Compound  Symmetry  Theory  Result
tetragonal In1 Zr8  I4/mmm  r²SCAN  maximum ρλ over the transport axes 19.9 ×10⁻¹⁶ Ω m²
trigonal Br8 Mn2 Pu1 Rb1  P-3  r2SCAN+U  total magnetic moment per atom 1.25 μB per atom